Computed values

DFT (PBE) predicts that Al2 Bi2 Ga2 S9 in Pbam, orthorhombic has a mean electron effective mass of 0.21 m_e.
DFT (PBEsol) gives A-type Y2O3 a mean electron effective mass of 0.79 m_e.